Computed values

| compound | symmetry | method | result |
|---|---|---|---|
| NaMgAs | Pnma, No. 62 | a calculation of effective masses (r2SCAN on HSE06's structure, without spin-orbit coupling) | hole mass in the lightest direction 0.52 mₑ; hole mass in the heaviest direction 1.73 mₑ; holes' distance to the next band at their edge 0.17 eV; electrons' least distance to the next band, among the states near their edge 0.80 eV; holes' least distance to the next band, among the states near their edge 0.00 eV; mean mass of the heavier carrier in r2SCAN 0.94 mₑ |
| HfNbHS₄ | P3m1, No. 156 | r2SCAN+D4 | hole mass in the lightest direction 0.30 mₑ; holes' distance to the next band at their edge 0.00 eV; mean hole mass within the layers 0.30 mₑ |
| SrGa₂SnO₆ | R3̄, No. 148 | a calculation of effective masses (r2SCAN on HSE06's structure, without spin-orbit coupling) | hole mass in the lightest direction 2.88 mₑ; hole mass in the heaviest direction 24.48 mₑ; holes' distance to the next band at their edge 0.11 eV; electrons' least distance to the next band, among the states near their edge 3.31 eV; holes' least distance to the next band, among the states near their edge 0.00 eV |
| TlYO₂ | P6₃/mmc, No. 194 | a calculation of effective masses (r2SCAN on HSE06's structure, without spin-orbit coupling) | hole mass in the lightest direction 0.35 mₑ; hole mass in the heaviest direction 2.24 mₑ; holes' distance to the next band at their edge 0.81 eV; electrons' least distance to the next band, among the states near their edge 0.00 eV; holes' least distance to the next band, among the states near their edge 0.65 eV; distance from the electrons' edge to the other spin's 0.00 eV |
| TaNbO₄Br₂ | Cm, No. 8 | a calculation of effective masses (r2SCAN on HSE06+D3's structure, without spin-orbit coupling) | hole mass in the lightest direction 1.47 mₑ; hole mass in the heaviest direction 5.18 mₑ; holes' distance to the next band at their edge 0.28 eV; electrons' least distance to the next band, among the states near their edge 0.31 eV; holes' least distance to the next band, among the states near their edge 0.08 eV |
| wurtzite-derived Mg₂SbN₃ | Cmc2₁, No. 36 | a calculation of effective masses (r2SCAN on HSE06's structure, without spin-orbit coupling) | hole mass in the lightest direction 0.42 mₑ; hole mass in the heaviest direction 5.12 mₑ; holes' distance to the next band at their edge 0.23 eV; least vertical distance from the electrons' band to the next, near its edge, in r2SCAN 2.39 eV; holes' least distance to the next band, among the states near their edge 0.15 eV |
| HfSnTe₄ | Cmc2₁, No. 36 | a calculation of effective masses (r2SCAN on HSE06+D3's structure, without spin-orbit coupling) | hole mass in the lightest direction 0.25 mₑ; hole mass in the heaviest direction 0.74 mₑ; holes' distance to the next band at their edge 0.61 eV; electrons' least distance to the next band, among the states near their edge 0.00 eV; holes' least distance to the next band, among the states near their edge 0.46 eV |
| brizziite (NaSbO₃) | - | a calculation of effective masses (r2SCAN on HSE06's structure, without spin-orbit coupling) | hole mass in the lightest direction 8.52 mₑ; hole mass in the heaviest direction 12.7 mₑ; holes' distance to the next band at their edge 0.14 eV; electrons' least distance to the next band, among the states near their edge 3.29 eV; holes' least distance to the next band, among the states near their edge 0.01 eV |